Simulation summary

Calculations on CH₃C(C)CCCH₃ on the (10-11) surface of ruthenium with rev-vdW-DF2 yield a d_min(C–Ru), adsorbate C to surface Ru of 2.10 Å and a maximum C–C bond distance in the adsorbate of 1.51 Å.